First-principles data

HSE06 predicts that a Si vacancy near the interface of SiO2 on the polar faces of 4H-SiC (model 4) (SiC side of interface 2 between C-face 4H-SiC(000-1) and SiO2, depth 3.8 Å, site with bonds to 4 C) (remark: one site in one model) has a total spin magnetisation in charge state -3 of 1 Bohr magnetons, a nearest C–C spacing across the vacancy for q = -3 of 3.34 Å and a largest Hirshfeld-projected spin on any one atom, an C atom, charge state -3 of 0.55 Bohr magnetons.
HSE06 predicts that O vacancy with added S near the amorphous SiO2/amorphous InGaZnO4 interface (d_int = 0.8 Å (in a-InGaZnO4, from interface #1)) (remark: one site in one model) has a total spin magnetisation in charge state 0 of 0.00 Bohr magnetons, a shortest bond length of the S atom, to Si, charge state 0 of 2.13 Å and a net atomic charge on the S atom from IAO population analysis, charge state 0 of -0.41 e.
HSE06 predicts that a Si dangling bond (backed by three O) with added F near the interface of SiO2 on Si(110) (4.3 Å into the amorphous SiO2 from interface 2) (remark: one site in one model) has a total spin magnetisation in charge state 0 of 0.00 Bohr magnetons, a shortest bond length of the F atom, to Si, charge state 0 of 1.569 Å and a net atomic charge on the F atom from IAO population analysis, charge state 0 of -0.54 e.